Calculated properties

r2SCAN+rVV10 predicts that a (100) slab of tetragonal BeAg2SnSe4 (space group I-4, #82) (14.7 Å film) (remark: doubtful: the k-mesh, or the interpolation on it, may be too coarse) has a work function of 5.54 eV.
DFT-HSE06 gives the (11-20) surface of SrNiCu2 (space group R3m) (8.2 Å film) a work function of 3.18 eV.
r2SCAN+rVV10 predicts that the (110) surface of NiSi (space group Pmmn) (8.8 Å film) has a work function of 4.90 eV. Experiment gives NiSi (Pnma) a work function of 4.84 eV.
DFT-PBEsol gives the (100) surface of Sc4FeRh3 (space group I4/mmm) (4.5 Å film) a work function of 3.63 eV.